Computed values

When Mo(C6H6)2 adsorbed on TiN(111) with a full monolayer of O at the next-layer N lattice sites and 1/3 ML H bonded to O (0.93 nm² cell) is calculated with rev-vdW-DF2//r2SCAN+rVV10 (remark: not checked against measurements; a structure isn't fully relaxed), the molecular E_ads, negative for exothermic adsorption is -0.89 eV.

We ran optB88-vdW//r2SCAN+rVV10 on MoO2Cl2 adsorbed on a full inhibitor layer of (dimethylamino)trimethylsilane (bound by SiMe3(NMe2) + F* → C2H6N* + SiC3H9F; 2.5 per nm²) on amorphous HfO2 slab terminated by 6.7 F per nm² (1.19 nm² cell) (remark: not checked against measurements; includes a rearrangement of the surface; one patch of a glass that a learned potential made; the slab has a lower form) and found that its molecular E_ads, negative for exothermic adsorption is -1.22 eV.

When tricarbonyl(trimethylenemethane)ruthenium adsorbed on a full inhibitor layer of (3-aminopropyl)triethoxysilane (bound by APTES + H* → SiC7H18NO2* + C2H6O; 0.7 per nm²) on methylated amorphous SiO2 (a model of SiOCH), with 2.8 Si-CH3 and 1.4 OH per nm² (1.45 nm² cell) is calculated with ωB97M-V//r2SCAN+rVV10 (remark: not checked against measurements; one patch of a glass that a learned potential made; the slab may have a lower form), the molecular E_ads, negative for exothermic adsorption is -0.71 eV.

We ran rev-vdW-DF2//r2SCAN+rVV10 on dimethylbis(methylcyclopentadienyl)hafnium adsorbed on a full inhibitor layer of butanethiol (bound by BuSH → C4H9S* + ½ H2; 6.1 per nm²) on bare W(110) (1.48 nm² cell) (remark: not checked against measurements) and found that its molecular E_ads, negative for exothermic adsorption is -0.43 eV.